First-principles data

At the HSE06+D3 level, Bi1 La1 S3 [Pnma, no. 62] shows a calculated smallest valence-to-conduction band separation at the same k-point of 2.37 eV, a density ρ of 6.14 g/cm^3 and a ΔE vs. competing phases of 38 meV per atom.

According to r²SCAN+rVV10, I4 Na2 Pd1 [P4/m, no. 83] has a calculated smallest valence-to-conduction band separation at the same k-point of 1.00 eV.

According to HSE06, Ge2 Mn3 O12 Pb2 [R-3, no. 148] has a calculated smallest valence-to-conduction band separation at the same k-point of 0.51 eV.

According to r²SCAN0, Be1 Ca1 Cs2 F6 [Fm-3m, no. 225] has a calculated smallest valence-to-conduction band separation at the same k-point of 11.08 eV, a density ρ of 4.89 g/cm^3 and a ΔE vs. competing phases of 252 meV per atom.

At the HSE06 level, Ca3 Sb4 Y2 [P-3m1, no. 164] shows a calculated smallest valence-to-conduction band separation at the same k-point of 0.96 eV.

According to r²SCAN+rVV10, Cu1 H1 O5 Se1 Tl1 [P2_1/m, no. 11] has a calculated smallest valence-to-conduction band separation at the same k-point of 1.60 eV.

According to HSE06, potassium trichloride [P2/m, no. 10] has a calculated smallest valence-to-conduction band separation at the same k-point of 3.21 eV.

At the HSE06 level, Cu(NH3)2Br [C2/c] shows a calculated smallest valence-to-conduction band separation at the same k-point of 3.50 eV.

At the HSE06 level, RbPbCl3 [Pnma] shows a calculated smallest valence-to-conduction band separation at the same k-point of 4.56 eV.

At the HSE06 level, elpasolite K2NaScF6 shows a calculated smallest valence-to-conduction band separation at the same k-point of 9.18 eV.

According to HSE06, Cu1 I6 In1 Rb2 [P1, no. 1] has a calculated smallest valence-to-conduction band separation at the same k-point of 1.55 eV.

According to HSE06, CsTlO2 [R-3m] has a calculated smallest valence-to-conduction band separation at the same k-point of 2.35 eV.

According to HSEsol, Mg1 P2 Zn2 [F-43m, no. 216] has a calculated smallest valence-to-conduction band separation at the same k-point of 0.98 eV and a density ρ of 3.77 g/cm^3.

At the r²SCAN level, perovskite InCrO3 shows a calculated smallest valence-to-conduction band separation at the same k-point of 1.70 eV.

According to HSE06, LiYGeO4 [Pnma] has a calculated smallest valence-to-conduction band separation at the same k-point of 5.78 eV, a density ρ of 4.33 g/cm^3 and a ΔE vs. competing phases of 12 meV per atom.

At the HSE06 level, Cs2Ta3I9 [C2/m] shows a calculated smallest valence-to-conduction band separation at the same k-point of 1.75 eV.

At the PBE level, trithallium lead pentabromide [I4/mcm, no. 140] shows a calculated smallest valence-to-conduction band separation at the same k-point of 2.48 eV.

At the r²SCAN level, K4 O4 Pt1 [C2/m, no. 12] shows a calculated smallest valence-to-conduction band separation at the same k-point of 0.33 eV.

According to r²SCANh, Li4 O5 Te1 [I4/m, no. 87] has a calculated smallest valence-to-conduction band separation at the same k-point of 4.86 eV, a density ρ of 4.31 g/cm^3 and a ΔE vs. competing phases of 21 meV per atom.

According to PBE, Ag1 Li2 Sb1 [F-43m, no. 216] has a calculated smallest valence-to-conduction band separation at the same k-point of 0.10 eV.

At the HSE06 level, vacancy-ordered double perovskite potassium hexachloropalladate(IV) [Fm-3m, no. 225] shows a calculated smallest valence-to-conduction band separation at the same k-point of 2.18 eV.

At the HSE06 level, Ac1 Cu1 Nb2 O7 [P2/m, no. 10] shows a calculated smallest valence-to-conduction band separation at the same k-point of 3.04 eV.

At the r²SCAN level, Ag2 F8 Na5 [Immm, no. 71] shows a calculated smallest valence-to-conduction band separation at the same k-point of 0.34 eV.

According to HSE06, Ba1 P2 [C222_1, no. 20] has a calculated smallest valence-to-conduction band separation at the same k-point of 0.91 eV.

At the HSE06 level, F11 Ge2 Tl3 [Immm, no. 71] shows a calculated smallest valence-to-conduction band separation at the same k-point of 6.26 eV.

According to r²SCAN+rVV10, Cs4Fe4O9 [P-3] has a calculated smallest valence-to-conduction band separation at the same k-point of 0.96 eV.

According to r²SCANh, Li1 O4 Rb1 Zn3 [Cm, no. 8] has a calculated smallest valence-to-conduction band separation at the same k-point of 3.17 eV, a density ρ of 5.19 g/cm^3 and a ΔE vs. competing phases of 7 meV per atom.

According to HSE06, SbAsO3 [Pna21] has a calculated smallest valence-to-conduction band separation at the same k-point of 3.62 eV and a calculated band gap including spin-orbit coupling of 3.60 eV.

At the HSEsol level, Bi1 Li1 Sr1 [Pnma, no. 62] shows a calculated smallest valence-to-conduction band separation at the same k-point of 1.01 eV, a calculated band gap including spin-orbit coupling of 0.45 eV, a density ρ of 5.99 g/cm^3 and a ΔE vs. competing phases of -83 meV per atom.

According to r²SCAN+rVV10, Cl4 O3 U2 [C2/m, no. 12] has a calculated smallest valence-to-conduction band separation at the same k-point of 0.65 eV.

At the HSE06 level, HgGaCl4 [P-1] shows a calculated smallest valence-to-conduction band separation at the same k-point of 3.83 eV.

At the r²SCAN+U level, Cu2 Mn1 O5 [Cc, no. 9] shows a calculated smallest valence-to-conduction band separation at the same k-point of 0.71 eV.